Computed values

nickel (111) surface with adsorbed HCOO, 0.85 nm² cell by optB88-vdW//rev-vdW-DF2 (remark: not checked against measurements) → adsorbate formation energy, averaged over all adsorbates at 8.3/nm², with respect to H2O(g), CH4(g) and H2(g) 1.20 eV, adsorbate formation energy, averaged over all adsorbates at 9.4/nm², with respect to H2O(g), CH4(g) and H2(g) 1.41 eV
H adlayer on the Mo(111) surface, 1.2 nm² cell by rev-vdW-DF2 → average formation energy per adsorbed species at 17.5 per square nanometre, relative to H2 in the gas phase -0.46 eV
iridium (211) surface with adsorbed CHC, 1.09 nm² cell by r2SCAN+rVV10//rev-vdW-DF2 → adlayer formation energy per adsorbate at 8.2/nm², with gaseous CH4 and H2 as reference states 2.76 eV, adlayer formation energy per adsorbate at 9.1/nm², with gaseous CH4 and H2 as reference states 2.93 eV
adlayer of EtCp on Al-terminated RuAl(100), 1.07 nm² cell by RPBE//rev-vdW-DF2 (remark: not checked against measurements) → adlayer formation energy per adsorbate at 0.9/nm², with gaseous CH4 and H2 as reference states 7.63 eV, adlayer formation energy per adsorbate at 1.9/nm², with gaseous CH4 and H2 as reference states 7.68 eV, adlayer formation energy per adsorbate at 2.8/nm², with gaseous CH4 and H2 as reference states 7.87 eV, adlayer formation energy per adsorbate at 3.7/nm², with gaseous CH4 and H2 as reference states 8.22 eV